DFT results

DFT (r2SCAN) run on non-crystalline Ti-Al-Cu-Mg (26 at.% Al, 12 at.% Cu and 7 at.% Mg, balance Ti) (remark: a learned potential made the glass) finished: gravimetric density = 4.308 g/cc, mean coordination = 12.2, avg. bond length = 2.846 Å, formation energy per atom (E_form) = -0.0924 eV atom⁻¹
r2SCAN+rVV10 run on glassy zirconium titanium oxide (Zr0.57Ti0.43O2) (remark: a learned potential made the glass) finished: gravimetric density = 4.955 g/cc, E-modulus = 129 GPa, cation coordination number (mean) = 6.26, avg. bond length = 2.062 Å, formation energy per atom (E_form) = -3.51 eV atom⁻¹
r2SCAN+rVV10 run on glassy BSiON (18.5 at.% B, 18.5 at.% Si, 59.9 at.% O and 3.2 at.% N) (remark: a learned potential made the glass) finished: gravimetric density = 1.996 g/cc, E-modulus = 40.6 GPa, cation coordination number (mean) = 3.48, avg. bond length = 1.518 Å, formation energy per atom (E_form) = -2.65 eV atom⁻¹
r2SCAN+rVV10 run on amorphous Sb23Ge7S50Se20 (remark: a learned potential made the glass) finished: gravimetric density = 3.813 g/cc, E-modulus = 17.4 GPa, mean coordination = 2.42, avg. bond length = 2.414 Å, formation energy per atom (E_form) = -0.143 eV atom⁻¹
DFT (r2SCAN) run on non-crystalline Fe-Co-B-Hf (13 at.% Co, 7 at.% B and 5 at.% Hf, balance Fe) (remark: a learned potential made the glass) finished: gravimetric density = 8.279 g/cc, mean coordination = 12.4, avg. bond length = 2.565 Å, formation energy per atom (E_form) = 0.0604 eV atom⁻¹
r2SCAN+rVV10 run on amorphous Sb5Se50S45 (remark: a learned potential made the glass) finished: gravimetric density = 3.381 g/cc, E-modulus = 10.6 GPa, mean coordination = 2.06, avg. bond length = 2.270 Å, formation energy per atom (E_form) = 0.0817 eV atom⁻¹
r2SCAN+rVV10 run on glassy ITO (Sn:In = 72:28) (remark: a learned potential made the glass) finished: gravimetric density = 6.695 g/cc, E-modulus = 121 GPa, cation coordination number (mean) = 5.90, avg. bond length = 2.098 Å, formation energy per atom (E_form) = -1.75 eV atom⁻¹
r2SCAN+rVV10 run on glassy As-Se-Sn-Sb (30 at.% Se, 15 at.% Sn and 5 at.% Sb, balance As) (remark: a learned potential made the glass) finished: gravimetric density = 5.177 g/cc, E-modulus = 26.5 GPa, mean coordination = 2.88, avg. bond length = 2.598 Å, formation energy per atom (E_form) = -0.0577 eV atom⁻¹
r2SCAN+rVV10 run on glassy SiON (41.6 at.% Si, 8.8 at.% O and 49.6 at.% N) (remark: a learned potential made the glass) finished: gravimetric density = 2.996 g/cc, E-modulus = 234 GPa, cation coordination number (mean) = 4.03, avg. bond length = 1.730 Å, formation energy per atom (E_form) = -1.29 eV atom⁻¹
a learned potential run on amorphous As27Ge18Ga11Te36.1Se7.9 finished: specific mass = 5.069 g/cc, total atom concentration = 32.73 atoms/nm³, mean coordination number ⟨r⟩ = 2.98
r2SCAN+rVV10 run on glassy Se-Sb-Te-As (35 at.% Sb, 12 at.% Te and 5 at.% As, balance Se) (remark: a learned potential made the glass) finished: gravimetric density = 5.298 g/cc, E-modulus = 19.6 GPa, mean coordination = 2.58, avg. bond length = 2.674 Å, formation energy per atom (E_form) = -0.131 eV atom⁻¹
r2SCAN+rVV10 run on glassy hafnium strontium aluminum barium oxide (Sr/(Hf+Sr+Al+Ba) = 0.22, Al/(Hf+Sr+Al+Ba) = 0.2, Ba/(Hf+Sr+Al+Ba) = 0.1) (remark: a learned potential made the glass) finished: gravimetric density = 6.600 g/cc, E-modulus = 91.1 GPa, cation coordination number (mean) = 5.89, avg. bond length = 2.249 Å, formation energy per atom (E_form) = -3.51 eV atom⁻¹
r2SCAN+rVV10 run on amorphous Si52K30P10B8 oxide (remark: a learned potential made the glass) finished: gravimetric density = 2.286 g/cc, E-modulus = 33.8 GPa, cation coordination number (mean) = 4.86, avg. bond length = 2.161 Å, formation energy per atom (E_form) = -2.72 eV atom⁻¹
r2SCAN+rVV10 run on glassy titanium lanthanum hafnium oxide (La/(Ti+La+Hf) = 0.44, Hf/(Ti+La+Hf) = 0.06) (remark: a learned potential made the glass) finished: gravimetric density = 5.344 g/cc, E-modulus = 84.2 GPa, cation coordination number (mean) = 6.27, avg. bond length = 2.235 Å, formation energy per atom (E_form) = -3.59 eV atom⁻¹
r2SCAN+rVV10 run on amorphous As9S50Se41 (remark: a learned potential made the glass) finished: gravimetric density = 3.120 g/cc, E-modulus = 9.91 GPa, mean coordination = 2.09, avg. bond length = 2.235 Å, formation energy per atom (E_form) = 0.0780 eV atom⁻¹
DFT (r2SCAN) run on non-crystalline ZrAlCu (atomic ratio Zr:Al:Cu = 70:20:10) (remark: a learned potential made the glass) finished: gravimetric density = 6.060 g/cc, mean coordination = 12.1, avg. bond length = 3.082 Å, formation energy per atom (E_form) = -0.120 eV atom⁻¹
r2SCAN+rVV10 run on glassy HfLuON (26.1 at.% Hf, 14.7 at.% Lu, 29.6 at.% O and 29.6 at.% N) (remark: a learned potential made the glass) finished: gravimetric density = 9.849 g/cc, E-modulus = 146 GPa, cation coordination number (mean) = 5.65, avg. bond length = 2.180 Å, formation energy per atom (E_form) = -2.69 eV atom⁻¹
r2SCAN+rVV10 run on glassy Se-Sb-As (42 at.% Sb and 11 at.% As, balance Se) (remark: a learned potential made the glass) finished: gravimetric density = 5.312 g/cc, E-modulus = 21.2 GPa, mean coordination = 2.70, avg. bond length = 2.658 Å, formation energy per atom (E_form) = -0.115 eV atom⁻¹
DFT (r2SCAN) run on non-crystalline Fe-Nb-B (20 at.% Nb and 15 at.% B, balance Fe) (remark: a learned potential made the glass) finished: gravimetric density = 7.729 g/cc, mean coordination = 12.1, avg. bond length = 2.580 Å, formation energy per atom (E_form) = 0.0646 eV atom⁻¹
r2SCAN+rVV10 run on glassy Ge-Te-Sb-Se (34 at.% Te, 16 at.% Sb and 12 at.% Se, balance Ge) (remark: a learned potential made the glass) finished: gravimetric density = 5.524 g/cc, E-modulus = 30.0 GPa, mean coordination = 2.99, avg. bond length = 2.674 Å, formation energy per atom (E_form) = 0.0217 eV atom⁻¹
DFT (r2SCAN) run on non-crystalline Co-Ta-Nb (8 at.% Ta and 7 at.% Nb, balance Co) (remark: a learned potential made the glass) finished: gravimetric density = 9.908 g/cc, mean coordination = 12.6, avg. bond length = 2.577 Å, formation energy per atom (E_form) = 0.0779 eV atom⁻¹
r2SCAN+rVV10 run on amorphous Ag20Ge19Si11S50 (remark: a learned potential made the glass) finished: gravimetric density = 4.135 g/cc, E-modulus = 36.1 GPa, mean coordination = 3.64, avg. bond length = 2.446 Å, formation energy per atom (E_form) = -0.301 eV atom⁻¹
a learned potential run on glassy SiAlYON (17.2 at.% Si, 16 at.% Al, 6.3 at.% Y, 45.3 at.% O and 15.1 at.% N) finished: specific mass = 3.214 g/cc, total atom concentration = 80.11 atoms/nm³, mean coordination number (CN) of cations = 4.508
a learned potential run on glassy SiAlON (29.3 at.% Si, 7.3 at.% Al, 50.7 at.% O and 12.7 at.% N) finished: specific mass = 2.509 g/cc, total atom concentration = 75.18 atoms/nm³, mean coordination number (CN) of cations = 4.026